DFT results

PBEsol gives Pd₃PtS₄Se₄ (P1̄) an energy relative to the composition-weighted average of PdSeS and PtSeS in their P21/c forms of 0.321 meV per atom.